DFT results

Sc₂GaAl₃P₆ [P31m, trigonal]
functional: DFT (PBEsol)
hole mass (harmonic mean over directions): 3.276 m_e
shear modulus (Hill average): 21.52 GPa
Young's modulus (Hill average): 59.06 GPa
elastic constant C11: 109.6 GPa
elastic constant C12: 63.26 GPa
elastic constant C13: 61.40 GPa

GaAl4As4Sb [Imm2]
functional: r2SCAN meta-GGA
hole mass (harmonic mean over directions): 0.241 m_e
shear modulus (Hill average): 42.19 GPa
Young's modulus (Hill average): 105.5 GPa
Poisson's ratio (Hill average): 0.250
Vickers hardness (empirical estimate): 6.371 GPa

CaAuO₂ [C2/m, monoclinic]
functional: rVV10
hole mass (harmonic mean over directions): 0.559 m_e

Ga₃AlPSb₃ [Cm, monoclinic]
functional: r2SCAN+D4
hole mass (harmonic mean over directions): 0.127 m_e

CsNaH₄N₂ [Pm, monoclinic]
functional: DFT (PBEsol)
remark: doubtful
hole mass (harmonic mean over directions): 1.163 m_e

Mg₃SnSe₄ [I4̄2m, tetragonal]
functional: r2SCAN+D3(BJ)
hole mass (harmonic mean over directions): 0.734 m_e

MgZn₄Se₂Te₃ [R3m, rhombohedral]
functional: TASK
hole mass (harmonic mean over directions): 0.352 m_e

CaZnBr₂ [R3̄m, rhombohedral]
functional: r2SCAN+rVV10+SOC
hole mass (harmonic mean over directions): 1.399 m_e

ZnTl₂Cl₂ [I4/mmm, tetragonal]
functional: OFR2
hole mass (harmonic mean over directions): 1.956 m_e

Ag2SiSe3 [C2/c]
functional: r2SCAN meta-GGA
hole mass (harmonic mean over directions): 0.184 m_e

RbCrS₂ [R3m, rhombohedral]
functional: DFT (PBEsol)
hole mass (harmonic mean over directions): 1.667 m_e
shear modulus (Hill average): 35.02 GPa
Young's modulus (Hill average): 87.96 GPa
elastic constant C11: 108.4 GPa
elastic constant C12: 38.10 GPa
elastic constant C13: 32.75 GPa

Al₄NP₂As [Pm, monoclinic]
functional: mTASK
remark: doubtful
hole mass (harmonic mean over directions): 0.438 m_e